Computed values

Crystal & System & Theory & Remark & Kinetic energy of the reflected H [eV] & Share of its energy that the reflected H keeps [%] & Exit angle of the reflected H (from the normal) [degrees] & Scattering angle of the reflected H (from its incident direction) [degrees] \\
\hline
free-standing single-layer hexagonal BN & one impact of a neutral 25 eV H atom, incident along the normal, aimed at a point 0.1 Å from the highest B atom, on a line that passes 0.10 Å from B at the top and 1.38 Å from N at the top, slab at 0 K & r2SCAN molecular dynamics & not checked against measurements; one trajectory, not a mean & 18.98 & 75.9 & 25 & 155 \\